| Formula | Space group | System | Theory | ρλ product along [001] [10⁻¹⁶ Ω m²] |
|---|---|---|---|---|
| BaLu2Ag3 | P4/mmm | - | PBEsol | 26.51 |
| CaNiSiGe2 | I4mm | - | r2SCAN | 17.58 |
| LaCo2Ge2 | I4/mmm | - | PBEsol | 8.743 |
| Hf4AgCu | P4/mmm | - | r2SCAN | 35.67 |
| CaNiCuSi2 | I-4m2 | - | r2SCAN | 10.05 |
| TaAsP | P4/nmm | - | PBEsol | 22.62 |
| AlSc4Zr | P4/mmm | - | r2SCAN | 26.81 |
| Sc3PtNi2 | P4/mmm | - | r2SCAN | 8.136 |
| LaCaSi4 | P-3m1 | in the unit cell of SrCaSi4 | r2SCAN | 39.61 |
| Ta2V2GeSi | P4mm | - | PBEsol | 14.30 |
| SrAuCuSi2 | I-4m2 | - | r2SCAN | 11.43 |
| MoRu2RhAl2 | P4mm | - | r2SCAN | 51.05 |